{"formula": "monoclinic ZrO2", "sg": "P21/c", "case": "Fe-for-Zr substitution, charge -2, spin 2, about C1 symmetry, nucleus: O with 2 Zr at 1.99 to 2.07 Å and 1 Fe at 2.11 Å, 2.11 Å from the atom with the most spin", "xc": "HSE", "p contribution to the site's PAW-sphere spin magnetisation [electrons]": 0.021}
{"formula": "monoclinic HfO2", "case": "Mg–Zr defect pair (Mg_{Hf}–Zr_{Hf}), charge -1, spin 1/2, about C1 symmetry, nucleus: O with 2 Hf at 2.16 to 2.23 Å and 1 Mg at 2.17 Å, with the most spin", "xc": "HSE", "remark": "this charge is never the stable one", "p contribution to the site's PAW-sphere spin magnetisation [electrons]": 0.684}